Calculated properties

Crystal & Case & Functional & Remark & d$_{avg}$ of the bonds involved in the stretching mode [Å] & Cartesian IFC between the bonded atoms in the bond direction [eV/Å²] & Assigned motion's contribution to the vibrational band [%] \\
\hline
a-SiO$_{2}$ (4.1 OH/nm²) & band of the Si-O stretch of O bonded to Hf and Si (mixed with the Si-O stretch of OH bonded to Si; the lower in wavenumber of 2 such; 4 modes per cell) at the reacting site after the step O-H* + (O)2Hf(C5H5)(NMe2)* → (O)3Hf(C5H5)* + HNMe2 (earlier: HfCp(NMe2)3 binds at O-H and loses NMe2 as HNMe2, then the grafted group loses NMe2 as HNMe2 to another O-H), in-plane cell area of 1.5 nm² & r²SCAN+rVV10 & one small patch, and a learned potential made the glass; the product may have lower forms & 1.617 & 25.5 & 42 \\